Simulation summary

r2SCAN+rVV10 with HSE06 band edges run on AlIn3Sb4 (#121), V_In, lattice site 2a (0 0 0), growth environment most favourable for its incorporation finished: formation energy (EF = Eg/2) = 2.38 eV
r2SCAN run on wurtzite-derived ZnSiN2 finished: volume = 10.3 Å^3/atom
r2SCAN with HSE06 band edges run on LiCa7Ge3H3 (Pnma), interstitial H finished: ε(−1/+1) − Ev = 0.49 eV, Ec − ε(−1/+1) = 0.75 eV
HSE06 run on CaF2 (Fm-3m), (110) surface, ending in half a plane of CaF2 over CaF2, from the bulk band edges finished: valence band maximum below the vacuum level = 8.87 eV; vs lab value: CaF2 (Fm-3m): ionisation energy 11.96 eV (printed as work function, Fermi energy plus half the gap)
r2SCAN run on Pr5GeSi2 (#140), (001) surface plane, a half-occupied layer of Ge termination above 2 Pr (remark: 4f moments left out) finished: sphere-integrated magnetic moment of the topmost praseodymium atoms = 0.09 μB
r2SCAN run on Cu2YLaSi2 (#164), (10-12) surface plane, Si termination above Cu finished: vertical relaxation of surface silicon (negative towards the centre of the slab) = -0.20 angstrom
r2SCAN+rVV10 with HSE06 band edges run on Ca2Sb2S5 (#14), S_i (remark: further charges may be stable) finished: 0–0 transition energy for electron capture starting from charge state +2 = 1.59 eV, relaxation energy for electron capture in charge state +2 = 1.05 eV, mean energy of the phonons coupled to electron capture by a center of charge +2 = 14 meV, lower bound on the Huang–Rhys factor S for electron capture in charge state +2 = 73.9, classical barrier for nonradiative electron capture in the +2 charge state = 0.07 eV
r2SCAN run on In7Sr11 (#225), (111) surface plane, In termination above 3 Sr finished: work function φ = 2.94 eV
r2SCAN with HSE06 band edges run on Cu2HgSiS4 (Pmn21), Hg on Cu's site (remark: further charges may be stable) finished: ε(−1/+1) − Ev = 1.59 eV, Ec − ε(−1/+1) = 0.05 eV
r2SCAN+rVV10 with HSE06 band edges run on AlInCu2Te4 (#82), Mg_In finished: ε(−1/0) − Ev = 0.05 eV, Ec − ε(−1/0) = 1.50 eV
HSE06 run on monoclinic HfO2 (#14), La_Hf-Ba_Hf (remark: the host may rearrange around Ba_Hf–La_Hf(0); shallow levels aren't counted) finished: highest stable charge state = 0 e
HSE06 run on YAlCO (P63mc), (10-10) surface, ending in half a plane of Al2O2 over YC, from the bulk band edges finished: electron affinity (EA) = 1.80 eV
r2SCAN+rVV10 run on C10H8CoN2S2 (#15), (110) surface plane, H termination above H, C, C, H, CoN, N, CH, C, S and C2S finished: sphere-integrated magnetic moment of the topmost cobalt atoms = 2.20 μB
r2SCAN run on SmPdSn (Pnma), (100) surface, ending in Sm over PdSn finished: vertical relaxation of surface samarium (negative towards the centre of the slab) = -0.35 angstrom
r2SCAN run on Ni2ZrLaGe2 (#164), (10-11) surface plane, Zr termination above Ni and, on the other side, Ni termination above Ge finished: averaged surface energy E_surf = 1.61 J m-2, mean tensile surface stress averaged over in-plane directions = 0.7 N/m
r2SCAN run on Mn3Al2B2 (Cmmm), (001) surface, ending in 3 Mn over Al2B2 finished: work function φ = 3.83 eV
HSE06 run on In7AlP8 (F-43m), (110) surface, ending in P over In4P2, from the bulk band edges finished: electron affinity (EA) = 3.93 eV
DD-RSH-CAM run on Ga2CaS4 (#70), Li_Ca, on the 8b lattice site at 0.12, 0.12, 0.62 (remark: further charges may be stable) finished: ε(0/+1) − Ev = 0.50 eV, Ec − ε(0/+1) = 4.19 eV, ε(−1/0) − Ev = 0.62 eV, Ec − ε(−1/0) = 4.07 eV
HSE06 run on KAuS5 (Ibam), (110) surface, ending in 2 S over half a plane of K and S, from the bulk band edges finished: electron affinity (EA) = 2.90 eV
r2SCAN run on Nb3FeS6 (#182), (10-10) surface plane, FeNb2S4 termination above Nb2S4 finished: work function φ = 4.41 eV
r2SCAN with HSE06 band edges run on wurtzite ZnO (#186), Li_Zn, in the growth regime where the defect forms most readily (remark: further charges may be stable) finished: defect formation energy ΔHD,q (q = +1, EF = EV) = 2.29 eV, defect formation energy ΔHD,q (q = 0, EF = EV) = 1.65 eV, defect formation energy ΔHD,q (q = -1, EF = EV) = 2.02 eV
r2SCAN run on RhCuSiS4 (#74), (110) surface plane, a half-occupied layer of Cu termination above 2 S, from the bulk band edges finished: electron affinity (EA) = 4.56 eV
r2SCAN+rVV10 run on Ir2SrBaSi2 (#99) finished: overall nucleus-to-nucleus thickness of the 2D sheet = 5.44 angstrom, single-layer strain on separation from the parent crystal = 0.0 %, center-to-center distance between adjacent layers in the bulk = 9.26 angstrom, min. interlayer contact length = 4.69 angstrom
r2SCAN run on rutile SnO2 (#136), V_Sn-Sb_Sn (remark: Sb_Sn–v_Sn can rearrange into a lower defect) finished: lowest obtained energy ΔE_min at 4.76 Å defect spacing and charge -3, measured from the closest-pair configuration = 0.90 eV
r2SCAN with HSE06 band edges run on maricite-type VMgAgO4, vanadium-on-Mg antisite (remark: further charges may be stable) finished: number of unpaired electrons in the +3 charge state = 0.00, number of unpaired electrons in the +2 charge state = 1, number of unpaired electrons in the +1 charge state = 2, number of unpaired electrons in the 0 charge state = 3, number of unpaired electrons in the -1 charge state = 4
r2SCAN run on Pu3Si2 (#14), (100) surface plane, Si termination above Pu finished: tensile surface stress τ averaged over in-plane directions = 0.9 N/m
r2SCAN run on FeBiO4 (#109), (100) surface plane, O termination above BiFeO2 finished: tensile surface stress τ averaged over in-plane directions = 1.2 N/m
r2SCAN with HSE06 band edges run on Ag2La2O2TeSe (#99), Zr_La, on the 1b lattice site at 0.5, 0.5, 0.6 finished: zero-phonon energy for hole capture at a centre of charge 0 = 1.77 eV, relaxation energy for hole capture in charge state 0 = 0.33 eV, average phonon energy ⟨ħω⟩ for hole trapping at a defect of charge 0 = 48 meV, lower bound on the Huang–Rhys factor S for hole capture in charge state 0 = 6.8, classical barrier ΔEb for non-radiative hole capture in the 0 charge state = 1.59 eV, photoluminescence peak energy for radiative recombination of a valence-band hole with the defect in charge state 0 = 1.44 eV
r2SCAN run on AlMn (#51), (001) surface plane, Mn termination above 2 Al finished: work function φ = 4.38 eV
r2SCAN run on columbite Nb2CaO6, neutral V_O, Wyckoff position 8d at (0.09, 0.1, 0.6), in the O-rich limit finished: energy of formation with atoms fixed at their unrelaxed positions = 6.73 eV, change in net magnetic moment = 0.0 μB
r2SCAN with HSE06 band edges run on Ca2BaSi3O9 (#2), Al_Si, 2i position, fractional coordinates 0.38, 0.4, 0.78 (remark: further charges may be stable) finished: 0–0 transition energy for electron capture starting from charge state 0 = 4.83 eV, relaxation energy for electron capture in charge state 0 = 1.35 eV, mean energy of the phonons coupled to electron capture by a center of charge 0 = 58 meV, lower bound on the Huang–Rhys factor S for electron capture in charge state 0 = 23.1, classical barrier for nonradiative electron capture in the 0 charge state = 2.26 eV, peak emission energy Eem for electron capture at charge 0 (if radiative) = 3.48 eV
r2SCAN run on CuPdIrMg3Y3 (#174), (10-10) surface plane, a half-occupied layer of Mg termination above MgCu and, on the other side, a half-occupied layer of Mg termination above Pd finished: averaged surface energy E_surf = 1.10 J m-2, mean tensile surface stress averaged over in-plane directions = 0.6 N/m